First-principles data

In experiments on SnO2 (P42/mnm), the band gap is 3.7 eV (n-type).
Q: What does HSE give for the tin dioxide(0001) surface (P3121) (6.3 Å film)?
A: The theoretical minimum direct band gap is 2.935 eV.

Task: estimate the GGA-PBE result for the (11-20) surface of Al2NP (P3m1) (5.2 Å film).
Answer: ionization energy 5.38 eV